DFT results

SCAN+rVV10 gives CrV2MoN4 (P-3m1) (biaxially strained by +2% in the (0001) plane) a cell volume per atom of 9.0 Å³/atom.